DFT results

According to CCSD(T) (PySCF, basis: def2-TZVPD), the insertion of B(OH) into H3C-SiH3 has a singlet–triplet splitting of the attacking species of 292.60 kJ mol⁻¹.
According to CCSD(T) (PySCF, basis: cc-pV(T+d)Z), H3Si–SiH3 bond insertion by InCl has a singlet–triplet splitting of the attacking species of 325.52 kJ mol⁻¹.
According to CCSD(T) (Psi4, basis: cc-pV(T+d)Z), H3Si–SiH3 bond insertion by In(CH3) has a singlet–triplet splitting of the attacking species of 189.75 kJ mol⁻¹.
According to ωB97M-V (PySCF), H3C–SiH3 bond insertion by GeCl2 has a singlet–triplet splitting of the attacking species of 277.43 kJ mol⁻¹.
According to MP2 (PySCF), H3C–SiH3 bond insertion by SiHF has a singlet–triplet splitting of the attacking species of 146.61 kJ mol⁻¹.
According to CCSD(T) (PySCF, basis: cc-pV(T+d)Z), H3C–SiH3 bond insertion by Al(SiH3) has a singlet–triplet splitting of the attacking species of 138.36 kJ mol⁻¹.
At the CCSD(T) (PySCF, basis: cc-pV(T+d)Z) level, H3Si–SiH3 bond insertion by Sb(NH2) shows a singlet–triplet splitting of the attacking species of -48.81 kJ mol⁻¹.
According to CCSD(T) (PySCF, basis: cc-pV(T+d)Z), the insertion of P(OH) into H3Si-SiH3 has a singlet–triplet splitting of the attacking species of -70.24 kJ mol⁻¹.